First-principles data

Calculations on a neutral Si monovacancy (VSi) (site 1 of 2) in PdNiSi₂ (Pmn2₁) (32-atom cell, μi = μi(pure element)) with GGA-PBE (remark: doubtful: it includes the strain energy of another functional's geometry) yield an energy of formation of 1.00 eV.

Calculations on a neutral Y-on-Ga antisite in YScGaN3 (P3m1) (24-atom cell, from the pure elements) with WC (remark: doubtful: it includes the strain energy of another functional's geometry) yield an energy of formation of -2.84 eV.

With LDA, we obtain for the neutral Ge self-interstitial (Geᵢ) in germanium nitride (I4̄3d) (28-atom host supercell, Ge-rich regime) (remark: doubtful: it includes the strain energy of another functional's geometry) an energy of formation of 6.66 eV.

With r²SCAN, we obtain for a neutral Ag-on-Zn antisite (AgZn) in PtAgCuZn (Pmm2) (32-atom cell, μi = μi(pure element)) an energy of formation of 0.47 eV.

Calculations on a neutral S vacancy (site 3 of 8) in NbWMo2S8 (P1) (24-atom cell, from the pure elements) with r2SCAN+rVV10 (remark: doubtful: it includes the strain energy of another functional's geometry) yield an energy of formation of 3.71 eV.

With revPBE, we obtain for a neutral Cd monovacancy (VCd) in cadmium oxide (F4̄3m) (32-atom host supercell, O-rich regime) (remark: doubtful: it includes the strain energy of another functional's geometry) an energy of formation of 3.11 eV.

Calculations on a neutral Si monovacancy (VSi) in SnSi₂ (I4/mmm) (27-atom host supercell, Sn-rich regime) with LDA (remark: doubtful: it includes the strain energy of another functional's geometry) yield an energy of formation of 0.73 eV.

Calculations on a neutral O monovacancy (VO) (site 2 of 5) in ordered Mg₀.₂Zn₀.₈O (Cm) (30-atom cell, μi = μi(pure element)) with MACE-MPA-0 (machine-learned potential) yield an energy of formation of 5.27 eV.

Calculations on a neutral C interstitial in CsCl-type IrGa (Pm-3m) (32-atom cell, Ir-rich) with LDA (remark: doubtful: it includes the strain energy of another functional's geometry) yield an energy of formation of 4.24 eV.

Calculations on a neutral Ti monovacancy (VTi) (site 3 of 3) in NbTi₃Si₄ (Pmmm) (32-atom cell, μi = μi(pure element)) with PET-OMAD-S (machine-learned potential) yield an energy of formation of 1.79 eV.

Calculations on a neutral Si-on-Ge antisite (SiGe) in Si₄GeC₃ (Cm) (32-atom cell, μi = μi(pure element)) with GGA-PBE (remark: doubtful) yield an energy of formation of -0.39 eV.

Calculations on a neutral Pd monovacancy (VPd) in CaPd₂P₂ (I4/mmm) (25-atom cell, μi = μi(pure element)) with r²SCAN yield an energy of formation of 0.82 eV.

Calculations on a neutral Ga monovacancy (VGa) (site 2 of 5) in Ga₅AlN₆ (Cm) (36-atom cell, μi = μi(pure element)) with MACE-MPA-0 (machine-learned potential) yield an energy of formation of 6.07 eV.

Calculations on a neutral P monovacancy (VP) (site 2 of 4) in ordered Al₀.₇₅Ga₀.₂₅P (Cm) (32-atom cell, μi = μi(pure element)) with GGA-PBEsol yield an energy of formation of 3.66 eV.

Calculations on a neutral As vacancy (site 2 of 2) in Cu6Hg3As4S12 (R3) (25-atom cell, from the pure elements) with PBEsol+D3(BJ) (remark: doubtful: it includes the strain energy of another functional's geometry) yield an energy of formation of 1.99 eV.

With GGA-PBEsol, we obtain for a neutral Mo interstitial in WMoTe4 (P-6m2) (24-atom cell, from the pure elements) (remark: doubtful: it includes the strain energy of another functional's geometry) an energy of formation of 3.06 eV.

With MACE-MPA-0 (machine-learned potential), we obtain for a neutral Sn monovacancy (VSn) in ordered Sn₀.₁₂₅Si₀.₈₇₅ (P4̄3m) (64-atom host supercell, Sn-rich regime) an energy of formation of 1.85 eV.

With PET-OMAD-S (machine-learned potential), we obtain for a neutral Sn-on-Ti antisite (SnTi) in TiSnSe₄ (P3̄m1) (24-atom cell, μi = μi(pure element)) (remark: doubtful: it includes the strain energy of another functional's geometry) an energy of formation of 2.50 eV.

With GGA-PBE, we obtain for a neutral Ge monovacancy (VGe) (site 2 of 3) in ordered Ge₀.₂₅Si₀.₇₅ (R3) (24-atom host supercell, Si-rich regime) an energy of formation of 3.38 eV.

Calculations on a neutral Ir monovacancy (VIr) in IrCoSi₂ (P2₁) (32-atom cell, μi = μi(pure element)) with RPBE (remark: doubtful: it includes the strain energy of another functional's geometry) yield an energy of formation of 0.97 eV.

With GGA-PBE, we obtain for a neutral Li interstitial (Liᵢ) in ordered Hf₀.₇₅Zr₀.₂₅O₂ (Pmm2) (24-atom cell, μi = μi(pure element)) (remark: doubtful: it includes the strain energy of another functional's geometry) an energy of formation of 2.42 eV.

With MACE-MPA-0 (machine-learned potential), we obtain for a neutral O interstitial (Oᵢ) in Ti₅Ge₃ (P6₃/mcm) (32-atom host supercell, Ge-rich regime) an energy of formation of -5.19 eV.

With LDA, we obtain for a neutral In-on-As antisite (InAs) (next to 3 Ga and 1 In) in InGa₂As₂Sb (P3m1) (24-atom cell, μi = μi(pure element)) an energy of formation of 1.64 eV.

Calculations on a neutral Sc-on-Y antisite (ScY) (site 2 of 2) in Y₂ScInN₄ (R3m) (32-atom cell, μi = μi(pure element)) with SevenNet-0 (machine-learned potential) yield an energy of formation of -0.40 eV.

Calculations on a neutral Cd monovacancy (VCd) in Cs₂CdPbF₆ (Fm3̄m) (40-atom cell, μi = μi(pure element)) with r²SCAN (remark: doubtful: it includes the strain energy of another functional's geometry) yield an energy of formation of 5.69 eV.

Calculations on a neutral H interstitial in InGaSe2 (P-6m2) (32-atom cell, from the pure elements) with LDA (remark: doubtful: it includes the strain energy of another functional's geometry) yield an energy of formation of 0.89 eV.

With r²SCAN, we obtain for a neutral Mo-on-Ta antisite (MoTa) (next to 6 N) in TaMoCN (P6̄m2) (32-atom cell, μi = μi(pure element)) an energy of formation of 0.77 eV.

With MACE-MPA-0 (machine-learned potential), we obtain for a neutral Mo monovacancy (VMo) in ordered W₀.₅Mo₀.₅Se₂ (P3̄m1) (36-atom cell, μi = μi(pure element)) (remark: doubtful: it includes the strain energy of another functional's geometry) an energy of formation of 3.77 eV.

Calculations on a neutral O vacancy in wurtzite MgO (P63mc) (36-atom cell, Mg-rich) with MACE-MPA-0 (machine-learned potential) yield an energy of formation of 1.10 eV.

With r²SCAN, we obtain for a neutral N vacancy (site 3 of 4) in YSc5N6 (P2/m) (24-atom cell, from the pure elements) an energy of formation of 4.07 eV.

With GGA-PBEsol, we obtain for a neutral La monovacancy (VLa) in LaRu₂Si₂ (I4/mmm) (25-atom cell, μi = μi(pure element)) an energy of formation of 5.15 eV.

With PET-OMat-S (machine-learned potential), we obtain for a neutral Mg vacancy (site 3 of 3) in MgZnO2 (P3m1) (36-atom cell, from the pure elements) an energy of formation of 8.00 eV.